GGA-PBEsol run on ZnCd4S4Te (space group Imm2, no. 44) finished: incompressibility = 59 GPa
PET-OMat-S+D3(BJ) (machine-learned potential) run on Be2MgTe3 (space group Cc, no. 9) finished: incompressibility = 51 GPa
EAM (force field) run on Cu8AuNi2 (space group C2/m, no. 12) finished: incompressibility = 112 GPa
r²SCAN run on Hg2Cd4SeSTe4 (space group C222, no. 21) finished: incompressibility = 45 GPa